1. FeBi$_{2}$ in I4/mcm, (101) surface, film thickness 8.7 Å: DFT-PBEsol workfunction 4.02 eV